First-principles data

r²SCAN predicts that rhodium at an interstitial site (Rh$_{\mathrm{i}}$) in monoclinic HfO$_2$ (P2$_1$/c) (total magnetic moment 0 μB for q = +3 and 1 μB for q = +2) (remark: a lower electronic state was found; such barriers missed their lab check, and real ones can be far lower) has an electron capture barrier from Marcus theory (initial charge state +3) of 0.76 eV.
HSE06 predicts that a substitutional palladium impurity (Pd$_{\mathrm{Si}}$) in diamond cubic Si (Fd$\bar{3}$m) (total magnetic moment 0 μB for q = 0 and 1 μB for q = -1) (remark: the spin is unsure; other motions may carry the capture; the carrier changes its orbital on the way; such barriers missed their lab check, and real ones can be far lower) has an activation barrier for capture of a hole at charge -1, Marcus model of 0.90 eV.